Within r2SCAN+rVV10, neutral interstitial O (O_i) in Mo3CrN4 (P-3m1, No. 164) (32-atom supercell) is found to have a density of states within about 0.4 eV of the Fermi energy of 0.385 states/eV per atom, a spin polarisation near the Fermi level of 6.10 %, a M_tot per cell of 5.349 μ_B and a maximum site-projected spin moment of 2.139 μ_B.
Within GFN1-xTB (tight binding), Pt3S2Se4 (P-3m1, No. 164) is found to have a density of states within about 0.4 eV of the Fermi energy of 0.295 states/eV per atom.
Within DFT (r2SCAN), a Re-for-Ta substitution (Re_Ta) in AgTaS3 (Cmcm, No. 63) (1 out of 6) is found to have a density of states within about 0.4 eV of the Fermi energy of 0.121 states/eV per atom.
NbWCSi (Pmm2, No. 25) was studied in LAK, where its density of states within about 0.4 eV of the Fermi energy equals 0.407 states/eV per atom.